SG4 predicts that Ag2GeS2Te (100) in Imm2, orthorhombic (4.1 Å film) has an electron affinity χ of 3.7 eV.